First-principles data

With rev-vdW-DF2, we obtain for Ir(acac)(CO)$_{2}$ on the Ir(111) surface with a preadsorbed Zn coverage of 15.5 nm⁻² (1.61 nm² cell, acac: acetylacetonate) a minimum adsorbate–surface Ir–Zn distance of 3.01 Å, a longest intra-adsorbate C-C bond length of 1.50 Å, an intra-adsorbate Ir–O bond length of 2.05 Å, a longest intra-adsorbate C-O bond length of 1.29 Å and an intra-adsorbate Ir–C bond length of 1.85 Å.